Simulation summary

PET-OMAD-S (machine-learned potential) predicts that Li6SiCrO8 (#6) has a bulk modulus of 63 GPa. DFT (PBE) predicts that L12 PtNi3 (Pm-3m) has a bulk modulus of 204 GPa. PET-OMAD-S (machine-learned potential) gives Al2GaSc2N5 (#160) a bulk modulus of 166 GPa. MACE-MPA-0 (machine-learned potential) predicts that L12 Ni3Fe (Pm-3m) has a bulk modulus of 212 GPa. In the lab, LiF (Fm-3m) shows a bulk modulus of 66.7 GPa (length change). MACE-MPA-0+D3(BJ) (machine-learned potential) predicts that LiF (#225) has a bulk modulus of 73 GPa. MACE-MPA-0 (machine-learned potential) predicts that Al2YLuO6 (#123) has a bulk modulus of 197 GPa. PET-OMat-S (machine-learned potential) predicts that BiInCu6 (#25) has a bulk modulus of 90 GPa. PET-MAD-S 1.6 (machine-learned potential) gives VTaSe5 (#6) a bulk modulus of 17 GPa. PET-OMAD-S (machine-learned potential) gives Ga2PAs (#156) a bulk modulus of 70 GPa. DFT-LDA predicts that Zn3S2Te (#156) has a bulk modulus of 80 GPa. PET-OMAD-S (machine-learned potential) predicts that NbTi2HfSi8 (#6) has a bulk modulus of 138 GPa. DFT (PBE) predicts that TiHfN2 (#123) has a bulk modulus of 269 GPa.